DFT results

We ran r2SCAN+U+rVV10 on Cs5RbZnCoO5 (Cm) and found that its hole effective mass perpendicular to the ab plane is 31 m0 and its effective hole mass parallel to b is 37 m0.
When CsBeCrS3 (Cmcm) is calculated with r2SCAN, the hole effective mass along a is 0.80 m0, the effective mass of holes in the c direction is 2.8 m0 and the effective hole mass parallel to b is 14 m0.
When Cs3AuI2 (Immm) is calculated with r2SCAN+rVV10, the effective hole mass parallel to b is 1.1 m0 and the hole effective mass along a is 4.8 m0.
We ran r2SCAN on Rb2SrP2O7 (C2/c) and found that its m* of holes at 3° from the a-axis is 3.9 m0 and its effective hole mass parallel to b is 4.2 m0.
When Tl2TeI6 (P21/c) is calculated with r2SCAN+rVV10, the valence-band hole effective mass at an angle of 14° to the reciprocal axis c* is 0.91 m0, the effective hole mass parallel to b is 1.4 m0 and the m* of holes at 14° from the a-axis is 2.8 m0.
When NaInHfF6 (P-31c) is calculated with r2SCAN, the basal-plane hole effective mass is 5.4 m0 and the effective mass of holes in the c direction is 1.9 m0.
When Cs2Ag2SnTe4 (Fmm2) is calculated with r2SCAN+rVV10, the hole effective mass along a is 0.35 m0, the effective mass of holes in the c direction is 1.3 m0 and the effective hole mass parallel to b is 2.0 m0.
We ran r2SCAN+U on calcium manganese pyrophosphate (P-1) and found that its effective mass of holes at 42° to the c-axis is 27 m0 and its hole effective mass at 33° from the normal to the ac plane is 45 m0.
We ran r2SCAN on CaAg2GaF8 (P2/m) and found that its hole mass 5° off [101] is 14 m0 and its effective hole mass parallel to b is 26 m0.
When MgGaAlS4 (Imma) is calculated with r2SCAN, the hole effective mass along a is 0.30 m0, the effective mass of holes in the c direction is 1.3 m0 and the effective hole mass parallel to b is 11 m0.
We ran r2SCAN+rVV10 on RbNaCdTe2 (I-4m2) and found that its basal-plane hole effective mass is 3.6 m0 and its effective mass of holes in the c direction is 0.24 m0.
When SmYO2Br2 (P4mm) is calculated with r2SCAN+rVV10, the basal-plane hole effective mass is 2.2 m0 and the effective mass of holes in the c direction is 1.4 m0.
When C8H8N2S2 (P21/c) is calculated with r2SCAN+rVV10, the hole effective mass along a is 2.0 m0, the hole effective mass perpendicular to the ab plane is 13 m0 and the effective hole mass parallel to b is 28 m0.
When SrPuO2(SeO3)2 (P-1) is calculated with r2SCAN, the effective mass of holes at 9° to the c-axis is 5.2 m0, the hole effective mass at 9° from the normal to the bc plane is 7.4 m0 and the hole effective mass at 17° from the b axis is 15 m0.
We ran r2SCAN on Na2Cd3Si3O10 (C2/c) and found that its effective mass of holes at 10° to the c-axis is 2.3 m0, its effective hole mass parallel to b is 5.1 m0 and its hole effective mass at 10° from the normal to the bc plane is 7.8 m0.
We ran r2SCAN+rVV10 on C30H14CuF8O4 (P-1) and found that its hole effective mass along [1−10] is 8.1 m0.